compound & system & functional & remark & log₁₀ of the net reaction rate per surface site (s⁻¹) at 150 °C, side reactions ignored & log₁₀ of the net reaction rate per surface site (s⁻¹) at 250 °C, side reactions ignored & log₁₀ of the net reaction rate per surface site (s⁻¹) at 350 °C, side reactions ignored \\
\hline
bare (0001) face of ruthenium & reaction Ru(dmpd)2 → C14H21Ru* + H* (by C-H scission; Ru(dmpd)2 = bis(2,4-dimethylpentadienyl)ruthenium) at a full inhibitor layer of (dimethylamino)trimethylsilane (bound by SiMe3(NMe2) → SiC5H14N* + ½ H2; 1.9 per nm²), less one molecule per cell,, 1.57 nm² cell, gas at 10 Pa & transition-state theory on optB88-vdW//r2SCAN+rVV10 & not checked against measurements; the inhibitors move aside, over an unknown barrier; with estimated vibrations & 4.2 & 4.1 & 4.1 \\
amorphous SiO2 with 4.1 OH per nm² & reaction [C2H3O2]* + Ti(NMe2)4 → NMe2* + [C2H3O2]Ti(NMe2)3 (Ti(NMe2)4 = tetrakis(dimethylamido)titanium) at a full inhibitor layer of acetic acid (bound by AcOH + OH* → C2H3O2* + H2O; 3.4 per nm²), less one molecule per cell,, 1.45 nm² cell, gas at 10 Pa & transition-state theory on rev-vdW-DF2//r2SCAN+rVV10 & not checked against measurements; an unconfirmed saddle; one patch of a glass that a learned potential made; the separated products may be too high; the slab has a lower form; with estimated vibrations & -8.6 & -8.2 & -7.9 \\